{"formula": "a-InGaZnO4 (cooling rate 270 K/ps)", "case": "O atom (bonded to 1 In, 1 Ga and 1 Zn; 3.27 Å from the defect) at an O vacancy holding one H (charge +1; as H on metal; the missing O was bonded to 2 In and 1 Ga; nearest metals Ga at 1.9 Å, In at 2.3 Å, In at 2.6 Å, Zn at 2.8 Å and In at 3.1 Å)", "xc": "LAK on r2SCAN geometries", "remark": "such values missed their lab check; a learned potential made the glass", "quadrupole coupling C_Q of ¹⁷O [MHz]": 6.14}